Simulation summary

SrTe6Zr, freestanding sheet, +3.6% in-plane biaxial strain by r²SCAN (remark: doubtful) => electron work function 4.75 eV
NbS5SeW2, freestanding sheet, uniaxial ε = -1.5% along the shortest lattice translation by rev-vdW-DF2 (remark: doubtful) => electron work function 5.81 eV
indium(III) telluride, freestanding sheet by PBE => electron work function 5.40 eV
PdS6Ta2, freestanding sheet, +0.8% in-plane biaxial strain by LDA => electron work function 5.74 eV
S2Se2SnTa, freestanding sheet by PBE (remark: doubtful) => electron work function 5.35 eV
MoZrS4, sheet, on the lattice of HfZrS4 by PBE => electron work function 5.81 eV
AgGaSSe, freestanding sheet by PBE (remark: doubtful) => electron work function 5.59 eV
MoReS4, freestanding sheet, +0.8% in-plane biaxial strain by WC => electron work function 4.51 eV
Ga2SeTe2, freestanding sheet, constrained to the Sc2SeTe2 lattice by r²SCAN (remark: doubtful) => electron work function 5.60 eV
TiSSe, sheet, on the lattice of ReSSe by revPBE (remark: doubtful) => electron work function 5.29 eV
Cl2NiO2Sn, freestanding sheet, uniaxial ε = -0.75% along the shortest lattice translation by revPBE (remark: doubtful) => electron work function 4.87 eV
zirconium ditelluride, freestanding sheet, uniaxial ε = +1% along the shortest lattice translation by PBE => electron work function 4.82 eV
ordered Hf0.5Zr0.5SeTe, freestanding sheet by MS2 (remark: doubtful) => electron work function 4.85 eV
copper monotelluride, freestanding sheet by r²SCAN => electron work function 4.50 eV
InNb2S4ScSe4, freestanding sheet, +1% in-plane biaxial strain by rVV10 => electron work function 5.61 eV
S2Se2TaW, freestanding sheet, +1.6% in-plane uniaxial strain perpendicular to the shortest lattice vector by PBE (remark: doubtful) => electron work function 5.54 eV
ReTe4W, freestanding sheet by r²SCAN+rVV10 => electron work function 4.35 eV
TaTe2, sheet by PBE => electron work function 4.91 eV
MoS4Sn, freestanding sheet by PBE => electron work function 5.71 eV
Se4SnTi, freestanding sheet by vdW-DF2 => electron work function 6.05 eV
NbWSe4, sheet by PBE => electron work function 5.40 eV
iron(II) iodide, freestanding sheet, +2.4% in-plane biaxial strain by HSE03 (remark: doubtful: this k-mesh is coarse for a metal) => electron work function 5.32 eV
arsenic, freestanding sheet, -1% in-plane biaxial strain by LDA => electron work function 4.17 eV
AsClCuSc, freestanding sheet by r²SCAN (remark: doubtful) => electron work function 3.56 eV